DFT results

[LDA] tetragonal ordered Hf0.5Zr0.5O2 in P-4m2, -0.8% biaxial strain in the (001) plane: direction-averaged hole mass mh (harmonic mean) = 1.217 m0, strain energy Es = 2.676 meV atom⁻¹, average in-plane stress (tensile positive) = -5.096 GPa
[PBE+D3(BJ)] orthorhombic Mo3TaS6Se2 in Imm2 (remark: doubtful): N(E) within ~0.4 eV of EF = 0.240 states/eV per atom